{"formula": "chalcopyrite beryllium silicon nitride", "case": "temperature: 300, grain: 20, mass of: Be, mass: 28.1", "xc": "Boltzmann equation in r2SCAN, with Be's mass set to 28.1", "mean phonon thermal conductivity κ_ph for 20 nm grains at 300 K from the Boltzmann transport equation with r2SCAN force constants and an altered mass for one atomic species [W/m-K]": 18.18}
{"formula": "AlBN₂", "sg": "I-42d, No. 122", "case": "temperature: 300, grain: 20, mass of: B, mass: 27.0", "xc": "Boltzmann equation in r2SCAN, with B's mass set to 27", "mean phonon thermal conductivity κ_ph for 20 nm grains at 300 K from the Boltzmann transport equation with r2SCAN force constants and an altered mass for one atomic species [W/m-K]": 18.68}
{"formula": "Al₄GaN₅", "sg": "R3m, No. 160", "case": "temperature: 300, grain: 20, mass of: Ga, mass: 27.0", "xc": "Boltzmann equation in r2SCAN, with Ga's mass set to 27", "mean phonon thermal conductivity κ_ph for 20 nm grains at 300 K from the Boltzmann transport equation with r2SCAN force constants and an altered mass for one atomic species [W/m-K]": 32.22}
{"formula": "wurtzite aluminium nitride", "sg": "P6₃mc, No. 186", "case": "temperature: 300, grain: 20, mass of: N, mass: 86.6", "xc": "Boltzmann equation in r2SCAN+rVV10, with N's mass set to 86.6", "mean phonon thermal conductivity κ_ph for 20 nm grains at 300 K from the Boltzmann transport equation with r2SCAN force constants and an altered mass for one atomic species [W/m-K]": 21.29}
{"formula": "MgS₂Zn", "sg": "P-4m2, No. 115", "case": "temperature: 300, grain: 20, mass of: Zn, mass: 24.3", "xc": "Boltzmann equation in r2SCAN+rVV10, with Zn's mass set to 24.3", "mean phonon thermal conductivity κ_ph for 20 nm grains at 300 K from the Boltzmann transport equation with r2SCAN force constants and an altered mass for one atomic species [W/m-K]": 8.37}
{"formula": "BeO₂Zn", "sg": "I-42d, No. 122", "case": "temperature: 300, grain: 20, mass of: Zn, mass: 9.0", "xc": "Boltzmann equation in r2SCAN, with Zn's mass set to 9", "mean phonon thermal conductivity κ_ph for 20 nm grains at 300 K from the Boltzmann transport equation with r2SCAN force constants and an altered mass for one atomic species [W/m-K]": 19.09}
{"formula": "In₂N₄SnZn", "sg": "Pmn2₁, No. 31", "case": "temperature: 300, grain: 20, mass of: Zn, mass: 115.0", "xc": "Boltzmann equation in r2SCAN+rVV10, with Zn's mass set to 115", "mean phonon thermal conductivity κ_ph for 20 nm grains at 300 K from the Boltzmann transport equation with r2SCAN force constants and an altered mass for one atomic species [W/m-K]": 6.73}
{"formula": "Al₂BeN₄Si", "sg": "I-4, No. 82", "case": "temperature: 300, grain: 20, mass of: Be, mass: 27.0", "xc": "Boltzmann equation in r2SCAN, with Be's mass set to 27", "mean phonon thermal conductivity κ_ph for 20 nm grains at 300 K from the Boltzmann transport equation with r2SCAN force constants and an altered mass for one atomic species [W/m-K]": 16.90}
{"formula": "LiBSe2", "sg": "I-42d", "case": "temperature: 300, grain: 20, mass of: Li, mass: 2.0", "xc": "Boltzmann equation in r2SCAN+rVV10, with Li's mass set to 2", "mean phonon thermal conductivity κ_ph for 20 nm grains at 300 K from the Boltzmann transport equation with r2SCAN force constants and an altered mass for one atomic species [W/m-K]": 3.72}
{"formula": "ScAl(BO3)2", "sg": "R-3", "case": "temperature: 300, grain: 20, mass of: Al, mass: 45.0", "xc": "Boltzmann equation in r2SCAN, with Al's mass set to 45", "mean phonon thermal conductivity κ_ph for 20 nm grains at 300 K from the Boltzmann transport equation with r2SCAN force constants and an altered mass for one atomic species [W/m-K]": 7.25}
{"formula": "AlC₂P", "sg": "I-42d, No. 122", "case": "temperature: 300, grain: 20, mass of: Al, mass: 10.8", "xc": "Boltzmann equation in r2SCAN, with Al's mass set to 10.8", "mean phonon thermal conductivity κ_ph for 20 nm grains at 300 K from the Boltzmann transport equation with r2SCAN force constants and an altered mass for one atomic species [W/m-K]": 27.35}